Computed values

[r2SCAN+rVV10] GaN(10-10) whose top Ga and N atoms each bear one F and one H respectively, after adsorbing 6.1 HF per nm², 0.99 nm^2 surface supercell (remark: a rebuilt layer, which a real surface needn't reach): mean Bader charge before the modification (surface N bonded to 1 H of the added atoms) = -1.61 e, mean Bader charge after the modification (surface N bonded to 1 H of the added atoms) = -1.45 e, mean length of the intact back bonds to Ga before the modification (surface N bonded to 1 H of the added atoms) = 1.936 Å, mean length of the intact back bonds to Ga after the modification (surface N bonded to 1 H of the added atoms) = 1.952 Å